DFT results

When an intermediate of the gas-phase ligand exchange Sc(Me-amd)Cp2 + SiH2Cl2 → ScCp2Cl + SiH2ClN(C(CH3)(NCH3))(CH3) (singlet, with both the old and the new bonds; Me-amd: N,N'-dimethylacetamidinate) is calculated with ωB97X-D3(BJ), the length of the Sc–N bond that is cleaved in the reaction is 2.24 Å, the MBO of the Sc–N bond that breaks in the reaction is 0.50, the length of the Si–Cl bond that is cleaved in the reaction is 2.18 Å, the MBO of the Si–Cl bond that breaks in the reaction is 0.80, the Sc–Cl distance (bond formed in the reaction) is 2.63 Å and the scandium-chlorine bond order from Mayer analysis for the bond that the reaction forms is 0.49.